{"compound": "tetragonal Al2 Ba1 Zn2", "space_group": "#129", "method": "DFT-r2SCAN", "density [g/cm³]": 4.76, "energy above competing phases [meV/atom]": 28, "cohesive energy [eV/atom]": 2.69, "states at Fermi level [per eV per atom]": 0.44}
{"compound": "rhombohedral Bi2 Pb1 Po2 Te2", "space_group": "#166", "method": "optB86b-vdW", "density [g/cm³]": 8.71, "energy above competing phases [meV/atom]": -18}
{"compound": "orthorhombic Cs1 K1 S2 Te1", "space_group": "#36", "method": "r2SCAN+rVV10", "density [g/cm³]": 3.74, "energy above competing phases [meV/atom]": 8, "cohesive energy [eV/atom]": 3.08}
{"compound": "α-lithium gallate", "method": "DFT-r2SCAN", "density [g/cm³]": 5.11, "experimental value": "LiGaO2 (orthorhombic, point group mm2, Pna21): density = 4.187 g/cm³ (single crystal)"}
{"compound": "tetragonal Cd2 Hg2 Mg1 Te5", "space_group": "#119", "method": "DFT-r2SCAN", "density [g/cm³]": 6.11, "energy above competing phases [meV/atom]": 1, "cohesive energy [eV/atom]": 2.13}
{"compound": "tetragonal Hg1 Li2 S2", "space_group": "#115", "method": "r2SCAN+rVV10", "density [g/cm³]": 4.78, "cohesive energy [eV/atom]": 2.94}
{"compound": "orthorhombic Co2 Ta1 Te2", "space_group": "#62", "method": "r2SCAN+rVV10", "density [g/cm³]": 9.41, "energy above competing phases [meV/atom]": 58, "cohesive energy [eV/atom]": 4.92, "states at Fermi level [per eV per atom]": 0.42}
{"compound": "hexagonal Al1 B6 Li4", "space_group": "#187", "method": "DFT-r2SCAN", "density [g/cm³]": 1.65, "cohesive energy [eV/atom]": 4.47, "states at Fermi level [per eV per atom]": 0.16}
{"compound": "NiAs-type platinum monobismuthide", "method": "DFT-r2SCAN", "density [g/cm³]": 14.58, "energy above competing phases [meV/atom]": -54, "cohesive energy [eV/atom]": 4.26, "states at Fermi level [per eV per atom]": 0.44}
{"compound": "orthorhombic Cs2 Hg3 Se4", "space_group": "#21", "method": "r2SCAN+rVV10", "density [g/cm³]": 6.86, "energy above competing phases [meV/atom]": 71, "cohesive energy [eV/atom]": 2.30, "experimental value": "Cs2 Hg3 Se4 (orthorhombic): density = 6.83 g/cm³ (X-ray density, X-ray diffraction)"}
{"compound": "tetragonal In3 K2", "space_group": "#139", "method": "r2SCAN+rVV10", "density [g/cm³]": 4.01, "energy above competing phases [meV/atom]": -1, "cohesive energy [eV/atom]": 2.20}
{"compound": "tetragonal Ba2 Nb3 O10 Rb1", "space_group": "#123", "method": "DFT-r2SCAN", "density [g/cm³]": 5.39, "energy above competing phases [meV/atom]": 0, "cohesive energy [eV/atom]": 6.33}
{"compound": "PbTh2ON", "space_group": "I-4m2", "method": "DFT-r2SCAN", "density [g/cm³]": 10.49, "energy above competing phases [meV/atom]": -74, "cohesive energy [eV/atom]": 6.68, "states at Fermi level [per eV per atom]": 0.18}
{"compound": "KC2O3F3", "space_group": "Cm", "method": "DFT-r2SCAN", "density [g/cm³]": 2.19, "energy above competing phases [meV/atom]": 33, "cohesive energy [eV/atom]": 4.86}
{"compound": "rosiaite-type strontium metaantimonate", "method": "DFT-r2SCAN", "density [g/cm³]": 5.42, "energy above competing phases [meV/atom]": -104, "cohesive energy [eV/atom]": 4.74}
{"compound": "hexagonal Na1 S2 Sc1", "space_group": "#194", "method": "DFT-r2SCAN", "density [g/cm³]": 2.70, "energy above competing phases [meV/atom]": 20, "cohesive energy [eV/atom]": 4.75}
{"compound": "tetragonal Ir1 Li1 Sb1", "space_group": "#129", "method": "DFT-r2SCAN", "density [g/cm³]": 9.65, "energy above competing phases [meV/atom]": -1, "cohesive energy [eV/atom]": 4.21, "states at Fermi level [per eV per atom]": 0.46}
{"compound": "rhombohedral O12 Sc6 W1", "space_group": "#148", "method": "DFT-r2SCAN", "density [g/cm³]": 4.98, "energy above competing phases [meV/atom]": -10, "cohesive energy [eV/atom]": 7.05}
{"compound": "hexagonal F1 Hg1 I1", "space_group": "#187", "method": "r2SCAN+rVV10", "density [g/cm³]": 7.18, "cohesive energy [eV/atom]": 1.81, "states at Fermi level [per eV per atom]": 0.407}
{"compound": "rhombohedral Al2 Li4 Si1", "space_group": "#166", "method": "DFT-r2SCAN", "density [g/cm³]": 1.70, "energy above competing phases [meV/atom]": 196, "cohesive energy [eV/atom]": 2.64, "states at Fermi level [per eV per atom]": 0.25}
{"compound": "cubic Co1 V1", "space_group": "#221", "method": "DFT-r2SCAN", "density [g/cm³]": 7.57, "energy above competing phases [meV/atom]": -48, "cohesive energy [eV/atom]": 4.85, "states at Fermi level [per eV per atom]": 0.42}
{"compound": "rhombohedral SCl6 (sulfur hexachloride)", "space_group": "#148", "method": "r2SCAN+rVV10", "density [g/cm³]": 2.48, "energy above competing phases [meV/atom]": 209, "cohesive energy [eV/atom]": 1.66}
{"compound": "tetragonal Ba2 N2 Zn1", "space_group": "#139", "method": "r2SCAN+rVV10", "density [g/cm³]": 5.52, "energy above competing phases [meV/atom]": -63, "cohesive energy [eV/atom]": 3.81}
{"compound": "monoclinic Cl4 Cs2 In1", "space_group": "#12", "method": "r2SCAN+rVV10", "density [g/cm³]": 3.45, "energy above competing phases [meV/atom]": 54, "cohesive energy [eV/atom]": 3.27}